[DFT-HSE06] fluorine on the Si(111) surface strained by +1%: ionisation potential = 7.02 eV, electron affinity = 5.96 eV
[DFT-r2SCAN] BLiPt3 (P-62m): formation energy = -0.42 eV per atom
[r²SCAN] GaP containing 10^18.95 Be atoms/cm³, grown at 1000 °C and anion richness 0 (0 = anion-poor, 1 = anion-rich) (remark: in holes, at the solubility limit): log10 of the doping limit per cm³ = 19.62
[DFT-r2SCAN] B6Nb3Ni20 (Fm-3m): formation energy = -0.36 eV per atom